{"compound": "interstitial H in amorphous In-W oxide (In:W = 14:1)", "method": "HSE06 (relaxed in HSE06)", "remark": "a learned potential made the glass; probably too shallow; leaves out levels buried in the valence band", "standard deviation over sites of the filled Kohn-Sham level of H (charge -1) [eV]": 0.17}